Simulation summary

orthorhombic V2B3(010) deposited on orthorhombic Ba2ZnAs2(010)
functional: r2SCAN+rVV10
shortest interfacial contact distance: 2.39 angstrom
interface dipole Δ: 2.22 eV

film of Zr3Fe on a-ZrO2
functional: r²SCAN
remark: a learned potential made the glass
work function of the metal surface exposed by separating the interface: 3.51 eV
unrelaxed work of separation: 3.80 J/m^2

orthorhombic Bi2SiO5(110) deposited on cubic Si(100), fit 3
functional: r2SCAN+rVV10
work of separation (WoS): 1.52 J/m^2
shortest interfacial contact distance: 1.66 angstrom
interface dipole Δ: -1.62 eV

chalcopyrite CaGeN2(110) deposited on rhombohedral Al2O3(11-23)
functional: r2SCAN+rVV10
work of separation (WoS): 2.01 J/m^2
shortest interfacial contact distance: 1.81 angstrom
interface dipole Δ: -0.736 eV

bcc Li(100) deposited on tetragonal NiSi3P4(102)
functional: r2SCAN+rVV10
remark: this method failed a lab check: work of separation
work of separation (WoS): 1.86 J/m^2

Ag7Sn (space group Fm-3m)
functional: r²SCAN
bulk elastic modulus: 96 GPa

hexagonal MoN(11-20) deposited on trigonal CaMg2As2(0001)
functional: r2SCAN+rVV10
remark: this method failed a lab check: work of separation
work of separation (WoS): 1.83 J/m^2

bcc K(110) deposited on tetragonal SnO2(100)
functional: r2SCAN+rVV10
remark: this method failed a lab check: work of separation
work of separation (WoS): 1.39 J/m^2